Calculations on tetragonal NiPtCo2Mo2 (space group #123) with PET-OMat-S (machine-learned potential) (remark: doubtful: the cell is unstable against strain in DFT) yield a second-order elastic constant C11 of 196.0 GPa, a second-order elastic constant C12 of 286.2 GPa, a second-order elastic constant C13 of 159.1 GPa, a second-order elastic constant C33 of 353.5 GPa and a second-order elastic constant C44 of 83.07 GPa.
With EAM (force field), we obtain for cubic CuCo (space group #221) a second-order elastic constant C11 of 116.6 GPa, a second-order elastic constant C12 of 131.8 GPa and a second-order elastic constant C44 of 102.7 GPa.
Calculations on tetragonal SnSrRb2S4 (space group #121) with PBEsol yield a second-order elastic constant C11 of 45.61 GPa, a second-order elastic constant C12 of 2.48 GPa, a second-order elastic constant C13 of 9.44 GPa, a second-order elastic constant C33 of 73.66 GPa and a second-order elastic constant C44 of -0.27 GPa.
Calculations on cubic AlCuPtTi (space group #216) with EAM (force field) yield a second-order elastic constant C11 of 74.41 GPa, a second-order elastic constant C12 of 113.6 GPa and a second-order elastic constant C44 of 48.08 GPa.